(SiO$_2$)$_{0.667}$(B$_2$O$_3$)$_{0.22}$(Al$_2$O$_3$)$_{0.113}$ glass; r2SCAN with HSE06's shift (remark: a learned potential made the glass); theoretical Tauc optical gap: 7.36 eV; n(633 nm): 1.487
amorphous Hf67Si21Al12 oxynitride with 25% N; r2SCAN+rVV10 (remark: a learned potential made the glass); density: 7.619 g/cm3; elastic modulus: 140 GPa; mean cation coordination number: 5.37; mean nearest-neighbour bond distance: 2.020 Å; formation energy: -2.97 eV atom⁻¹
amorphous Ge37As15Sb13Te35; r2SCAN with HSE06's shift (remark: a learned potential made the glass); n(1550 nm): 4.818
amorphous Si34Ge30S36; r2SCAN with HSE06's shift (remark: a learned potential made the glass; this method failed a lab check: Tauc gap, between like materials); theoretical Tauc optical gap: 1.25 eV
amorphous Al31Ti24Si23Hf22 oxide; r2SCAN meta-GGA (remark: a learned potential made the glass); low-frequency dielectric constant: 11.9
amorphous As13Ge11Se76; r2SCAN with HSE06's shift (remark: a learned potential made the glass; this method failed a lab check: Tauc gap, between like materials); theoretical Tauc optical gap: 1.73 eV
(SiO$_2$)$_{0.606}$(Al$_2$O$_3$)$_{0.143}$(ZnO)$_{0.251}$ glass; r2SCAN+rVV10 (remark: a learned potential made the glass); density: 2.928 g/cm3; elastic modulus: 82.5 GPa; mean cation coordination number: 4.13; mean nearest-neighbour bond distance: 1.753 Å; formation energy: -2.77 eV atom⁻¹
(In$_2$O$_3$)$_{0.351}$(ZnO)$_{0.338}$(SnO$_2$)$_{0.176}$(MgO)$_{0.135}$ glass; r2SCAN+rVV10 (remark: a learned potential made the glass); density: 6.327 g/cm3; elastic modulus: 114 GPa; mean cation coordination number: 5.25; mean nearest-neighbour bond distance: 2.102 Å; formation energy: -1.82 eV atom⁻¹
amorphous Si46Ge22Al16Zr16 oxide; r2SCAN with HSE06's shift (remark: a learned potential made the glass); theoretical Tauc optical gap: 5.80 eV; n(633 nm): 1.621
amorphous Ta52Ti48 oxide; r2SCAN+rVV10 (remark: a learned potential made the glass); density: 6.149 g/cm3; elastic modulus: 102 GPa; mean cation coordination number: 5.68; mean nearest-neighbour bond distance: 1.945 Å; formation energy: -3.13 eV atom⁻¹
(In$_2$O$_3$)$_{0.6}$(ZnO)$_{0.4}$ glass; r2SCAN+rVV10 (remark: a learned potential made the glass); density: 6.611 g/cm3; elastic modulus: 106 GPa; mean cation coordination number: 5.25; mean nearest-neighbour bond distance: 2.126 Å; formation energy: -1.72 eV atom⁻¹
(SiO$_2$)$_{0.758}$(Ta$_2$O$_5$)$_{0.242}$ glass; r2SCAN meta-GGA (remark: a learned potential made the glass); formation energy: -2.908 eV atom⁻¹
(SnO$_2$)$_{0.64}$(ZnO)$_{0.36}$ glass; r2SCAN with HSE06's shift (remark: a learned potential made the glass); n(633 nm): 2.076
amorphous Sb17Ge6Se64.7S12.3; a learned potential; density: 4.385 g/cm3; number density (ρ$_N$): 32.97 atoms/nm³
(SiO$_2$)$_{0.6}$(MgO)$_{0.4}$ glass; r2SCAN meta-GGA (remark: a learned potential made the glass); formation energy: -2.919 eV atom⁻¹
amorphous Si8Sb5Te80Se7; r2SCAN+rVV10 (remark: a learned potential made the glass); density: 5.361 g/cm3; elastic modulus: 19.3 GPa; average CN: 2.42; mean nearest-neighbour bond distance: 2.734 Å; formation energy: 0.0458 eV atom⁻¹